Calculated properties

Calculations on infinite-layer CaCuO2 with PET-MAD-S 1.6 (machine-learned potential) yield a minimum optical phonon frequency ω_min at the Γ point (imaginary modes negative) of 115.1 cm-1. With PBEsol, we obtain for YAgTe2 [No. 164] a minimum optical phonon frequency ω_min at the Γ point (imaginary modes negative) of 60.70 cm-1. Calculations on ordered In0.5Ga0.5P [No. 65] (at 6 gigapascals) with PBEsol yield a minimum optical phonon frequency ω_min at the Γ point (imaginary modes negative) of -34.38 cm-1. With PBEsol, we obtain for half-Heusler CuMgBi (at 3 gigapascals) a minimum optical phonon frequency ω_min at the Γ point (imaginary modes negative) of 155.7 cm-1. With r2SCAN, we obtain for CuZnIn [No. 216] a minimum optical phonon frequency ω_min at the Γ point (imaginary modes negative) of 128.1 cm-1, an electron-phonon coupling constant λ of 0.392 and an electronic MFP λe (T = 300 K) of 16.55 nm. Calculations on MoPt [Pmma] (-0.5% uniaxial strain along [001]) with HSE06 yield a minimum optical phonon frequency ω_min at the Γ point (imaginary modes negative) of 101.0 cm-1. With r2SCAN+D3(BJ), we obtain for P4S5 [P21] a minimum optical phonon frequency ω_min at the Γ point (imaginary modes negative) of 32.66 cm-1. With r2SCAN, we obtain for Pd2Cu3In3 [No. 189] a minimum optical phonon frequency ω_min at the Γ point (imaginary modes negative) of 54.05 cm-1. Calculations on TiTa4Mo [No. 12] (uniaxial strain ε = +1.5% along [100]) with PET-OMat-S (machine-learned potential) yield a minimum optical phonon frequency ω_min at the Γ point (imaginary modes negative) of 95.38 cm-1. Calculations on Rh2ZnGa [No. 123] with PET-MAD-S 1.6 (machine-learned potential) yield a minimum optical phonon frequency ω_min at the Γ point (imaginary modes negative) of 120.7 cm-1. Calculations on magnesium dioxide (MgO2) [No. 63] with r2SCAN yield a minimum optical phonon frequency ω_min at the Γ point (imaginary modes negative) of -150.2 cm-1. Calculations on WMoAgAl9 [No. 149] with MACE-MPA-0 (machine-learned potential) yield a minimum optical phonon frequency ω_min at the Γ point (imaginary modes negative) of 92.70 cm-1. With PET-OMat-S (machine-learned potential), we obtain for ScLaSi2 [No. 38] a minimum optical phonon frequency ω_min at the Γ point (imaginary modes negative) of 151.1 cm-1. Calculations on eta-Ti3N2 [No. 166] with HSE06 yield a minimum optical phonon frequency ω_min at the Γ point (imaginary modes negative) of 163.0 cm-1. With r2SCAN, we obtain for ordered Sc0.5Ga0.5N [No. 31] a minimum optical phonon frequency ω_min at the Γ point (imaginary modes negative) of 138.0 cm-1, an average lattice thermal conductivity at 300 K of 49.94 W/m·K and a Tr(κL)/3 at 300 K with zero isotopic mass variance of 51.46 W/m·K. With LDA+U, we obtain for VO2 [Fm-3m] a minimum optical phonon frequency ω_min at the Γ point (imaginary modes negative) of 274.7 cm-1.